Computed values

SbSe2 in C2/m, start: r²SCAN, carriers: holes by G0W0@r²SCAN, with spin-orbit coupling where it matters, at 300 K → G0W0 hole density-of-states effective mass 0.82 mₑ